| Crystal | Case | Theory | Remark | Result |
|---|---|---|---|---|
| indium gallium zinc oxide (InGaZnO4) | lattice O atom given an initial recoil energy, layered, Ga/Zn-ordered structure, axes b < a < c, bonded to 2 Ga and 2 Zn, 182-atom cell at 0 K, kicked along [-0.03 -1 -0.16], 44° from pointing at a bonded neighbour, on a line that passes 0.7 Å from the Ga atom 3.9 Å ahead, one trajectory after a recoil of 17.2 eV | PBEsol on r2SCAN geometries | not checked against measurements; may be off, as a trajectory didn't conserve energy well; may depend on the k-points and the cell's size | maximum potential energy along the trajectory relative to the perfect crystal 11.17 eV |
| tungsten(IV) sulfide (WS2) | lattice W atom given an initial recoil energy, 2H polytype, bonded to 6 S, 150-atom cell at 0 K, at r2SCAN+rVV10's lattice, kicked along [-0.32 1 -0.68 -0.47], 16° from pointing at a bonded neighbour, on a line that passes 0.7 Å from the S atom 2.3 Å ahead, one trajectory after a recoil of 18.8 eV | r2SCAN molecular dynamics | - | potential energy relative to the perfect crystal at 92.91 fs 13.31 eV; potential energy relative to the perfect crystal at 139.53 fs 15.17 eV; potential energy relative to the perfect crystal at 213.15 fs 14.11 eV; potential energy relative to the perfect crystal at 314.17 fs 13.86 eV; potential energy relative to the perfect crystal at 473.04 fs 13.30 eV; potential energy relative to the perfect crystal at 706.6 fs 12.36 eV |